Simulation summary

Within HSE06, ScAlTe3 (Pmm2) (2 + 2 superlattice) is found to have a computed Eg of 1.8 eV.
Within HSE06, Zn4S2SeTe (I-4) is found to have a computed Eg of 2.5 eV.
Within mTASK, AgInSeS (R-3m) (2 + 2 superlattice) (remark: doubtful: so small a gap may close between the k-points) is found to have a computed Eg of 0.1 eV.
AgAu (R-3m) was studied in vdW-DF3-opt1, where its computed Eg equals 0.0 eV.